Computed values

formula & space group & case & theory & remark & result \\
\hline
reactant complex of the gas-phase silylation Sc(N(CH3)2)3 + SiH4 → Sc(N(CH3)2)2(SiH3) + HN(CH3)2 & - & singlet & PW6B95-D3(BJ)//ωB97X-D3(BJ) & not checked against measurements & enthalpy at 298 K relative to the separated reactants -35.3 kJ/mol \\
YAl3N4 & Cm & Ba on Y's site, an ordered alloy & DD-RSH-CAM & - & distance from the Ba atom to its nearest neighbour, N (charge +1) 2.31 Å; displacement of the Ba atom from the lattice site (charge +1) 0.30 Å; distance from the Ba atom to its nearest neighbour, N (charge 0) 2.32 Å; displacement of the Ba atom from the lattice site (charge 0) 0.26 Å; distance from the Ba atom to its nearest neighbour, N (charge -1) 2.35 Å; displacement of the Ba atom from the lattice site (charge -1) 0.11 Å \\
Ni/Ti(0001) (single adatom, 1.5% biaxial compression) & - & - & r²SCAN+rVV10 & not checked against measurements & hopping diffusion barrier in the easiest direction 0.110 eV \\
reaction Si3H8* → SiH3SiH2* + SiH3* on Si-terminated PtSi(011) (axes b < a < c) precovered with 3.8 CH2CHCH2 per nm² & - & 1.58 nm² cell & harmonic transition-state theory on rev-vdW-DF2 & this method missed its lab check on clean surfaces' barriers; the layer rearranges into a higher form than its reference, and a lower one may exist; a lower path, on which other bonds change too, may exist & log10 of the forward rate constant in s⁻¹ (200 °C) -11.7; log10 of the forward rate constant in s⁻¹ (300 °C) -7.6; log10 of the forward rate constant in s⁻¹ (400 °C) -4.7; log10 of the backward rate constant in s⁻¹ (300 °C, per site at unit coverages) -13.2; log10 of the reaction probability per collision from the gas (300 °C, if the layer doesn't block it) -20.4 \\
diamond cubic silicon & Fd3̄m & complex of tin on a lattice site and a fluorine interstitial, net spin 0 μB at charge +1 and 1 μB at charge 0, in a metastable form at charge +1 & r2SCAN & it has rearranged away from the named sites; one charge is never the lowest (negative U); the pair isn't bound at some charges; such energies were too low in their lab check & vertical photoionization energy (electron release from charge 0) 0.16 eV; vertical emission energy if radiative (hole capture at charge 0) 0.61 eV \\
β-Si₃N₄(0001) with surface densities of 6.0 nm⁻² for NH₂ and 6.0 nm⁻² for NH & - & band of the rock of CH3 bonded to C (mixed with the skeletal bend at Mo bonded to four N; the 4th highest in wavenumber of 4 such; one mode per cell) at the reacting site after the step N-H* + Mo(NtBu)2(NMe2)2 → N-Mo(NtBu)2(NMe2)* + HNMe2, 1.5 nm² cell & r²SCAN+rVV10 & not checked against measurements; the product may have lower forms; less sure, as it couples to atoms that were held & infrared intensity (per cell, field normal to the surface) 0.0 km/mol \\
hydroxylated α-Al₂O₃(0001) surface with 15.3 bridging OH groups per nm² & - & C atom (bonded to H, 2 C and Mg; one of 2 alike) of intact adsorbed Mg(EtCp)2, coverage 0.73 per nm² & r²SCAN ΔSCF on r²SCAN+rVV10 geometries & not checked against measurements; partly dissociated, with a bond stretched by over 18% & core-level C 1s binding-energy shift (relative to C bonded to H, 2 C and Mg in gaseous Mg(EtCp)2, C-C 1.42 Å, C-Mg 2.32 Å) -3.17 eV; initial-state part of the C 1s shift (relative to C bonded to H, 2 C and Mg in gaseous Mg(EtCp)2, C-C 1.42 Å, C-Mg 2.32 Å) -2.26 eV; final-state (screening) part of the C 1s shift (relative to C bonded to H, 2 C and Mg in gaseous Mg(EtCp)2, C-C 1.42 Å, C-Mg 2.32 Å) -0.91 eV \\
amorphous Si₂N₂O surface bearing 1.7 NH₂ groups, 3.4 OH groups and 3.4 NH groups per square nanometer & - & etch step (*N)(*O)2SiF + HCl(g) → (*O)2SiClF···*NH (HCl adding across the Si-N back bond), at the Si that starts bonded to F at 1.59, O at 1.62, O at 1.62 and N at 1.70 Å, 1.18 nm² cell & HSE06-D3(BJ)//r²SCAN+rVV10 & one patch of a glass that a learned potential made; one site of one small amorphous model; the surface is metastable, as it has a lower form & calculated gap of the thin slab with its surface states (before the step) 5.27 eV; highest occupied level of the slab (before the step, relative to vacuum) -6.69 eV; lowest unoccupied level of the slab (before the step, relative to vacuum) -1.42 eV \\
wurtzite zinc oxide & - & nitrogen interstitial, charge 0, spin 1/2, about Cs symmetry, nucleus: O with 4 Zn at 1.95 to 1.98 Å, 2.99 Å from the atom with the most spin, mean of 2 alike & PBEsol on HSE06 geometries & - & isotropic ¹⁷O hyperfine coupling a -6.70 MHz; axial ¹⁷O hyperfine coupling b (A∥ = a + 2b) -1.67 MHz; quadrupole coupling eQVzz/h of ¹⁷O 1.13 MHz; net spin on the atom (in its Voronoi cell) 0.010 electrons \\
InAs (001) (beta2(2x4) reconstruction, otherwise clean) & - & reaction H* + H* → H2(g) (recombinative desorption) at a threefold atom at the trench's edge and the dimer atom that it bears (In-H and As-H), 2.96 nm² cell & HSE06-D3(BJ)//r²SCAN+rVV10 & r2SCAN+rVV10 missed its lab check on barriers & activation barrier 1.57 eV; reverse barrier (from the adsorbed products) 1.54 eV \\
gas-phase formation of SiBr₃N(CH₃)₂ and HBr from SiBr₄ and HN(CH₃)₂ by protonolysis & - & - & CCSD(T)//ωB97X-D3(BJ) & - & reaction enthalpy at 298 K -2.4 kJ/mol \\
Zn replacing Si near the amorphous SiO₂/amorphous InGaZnO₄ interface (structural model 2) & - & 1.9 Å into the amorphous SiO2 from interface 2, at a site bonded to 4 O & TASK & one site in one model; includes a wider rearrangement of the stack; involves a charge at which the stack's own anions bond to each other; not converged with the cell's size; the same calculation in HSE06 missed its lab check & effective correlation energy U (charge -1) 0.14 eV \\